Q: What does vdW-DF2 give for the (11-20) surface of CoOsF6 [R-3] (13.0 Å film) (remark: doubtful)?
A: The maximum site-projected spin moment is 2.886 μB.

Q: What does B1WC give for FeRuAl6 [Pmn21]?
A: The calculated VBM–CBM gap is 0.67 eV.

Task: estimate the GGA-PBEsol result for a neutral Hg interstitial in MgCdHgTe3 [P-4m2] (24-atom cell, from the pure elements).
Answer: formation energy 1.17 eV

Task: estimate the GGA-PBEsol result for the (010) surface of SrMgZn2F8 [Cmmm] (3.5 Å film).
Answer: electron affinity χ 3.00 eV

Q: What does HSE give for a neutral vacant Ca site (3-fold site) in Ca5Bi3 [P63/mcm, hexagonal] (32-atom cell)?
A: The electronic density of states near the Fermi level (within about 0.4 eV) is 0.162 states/eV per atom.

Q: What does BEEF-vdW give for a (11-20) film of FrLuSe2 (about 8 Å thick (on the ordered crystal's own axes), with Tl for the outermost Fr)?
A: The electron affinity χ is 3.69 eV.

Task: estimate the v2-sregTM result for the (101) HfAgGe2 surface [P4/nmm, tetragonal] (3.6 Å film).
Answer: electronic density of states near the Fermi level (within about 0.2 eV) 0.683 states/eV per atom

Q: What does r2SCAN+SOC give for the (100) NbTe4 surface [P4/mcc, tetragonal] (6.5 Å film)?
A: The γ_surf is 0.12 J m⁻².

Q: What does MACE-MPA-0 (machine-learned potential) give for Li2Bi2ZrO4Se2 [I4/mmm, tetragonal]?
A: The V/N is 15.8 A^3/atom.

Task: estimate the GGA-PBEsol result for Cd substituting for Si in SiN2 [Pa-3] (12.5% Cd).
Answer: a-axis lattice constant 4.533 Å, ⟨d⟩ from the doped site to its 6 NNs 2.123 Å and relative change in mean atomic volume 6.342 %

Task: estimate the r2SCAN+D3(BJ) result for a neutral vacant C site (next to 6 Ti) in Ti3VC2P2 [P3m1, trigonal] (32-atom cell).
Answer: electronic density of states near the Fermi level (within about 0.4 eV) 0.438 states/eV per atom

Q: What does GW (G0W0@PBEsol) give for MgS [F-43m]?
A: The calculated max. energy gap near EF is 4.835 eV and the calculated E_gap (HOMO-LUMO) is 4.835 eV.

Q: What does r²SCAN give for a Ba atom occupying a K lattice site in RbK2Cl3 [Immm, orthorhombic] (25% Ba)?
A: The a-axis lattice constant is 4.643 Å, the b-axis lattice constant is 6.533 Å, the c-axis lattice parameter is 13.79 Å, the ⟨d⟩ from the doped site to its 6 NNs is 3.141 Å and the relative change in mean atomic volume is 6.165 %.

Q: What does HSE give for a neutral Pd interstitial in Pd3Bi2S2 [I213, cubic] (28-atom cell)?
A: The electronic density of states near the Fermi level (within about 0.4 eV) is 0.214 states/eV per atom.

Task: estimate the r2SCAN+SOC result for a neutral vacant Ba site (next to 8 Ba, 3 Ge and 4 Sn) in ordered BaSn0.5Ge0.5 [P21/m, monoclinic] (32-atom cell).
Answer: electronic density of states near the Fermi level (within about 0.4 eV) 0.318 states/eV per atom

Q: What does r²SCAN give for ullmannite-type IrSbSe [P213]?
A: The calculated VBM–CBM gap is 1.46 eV.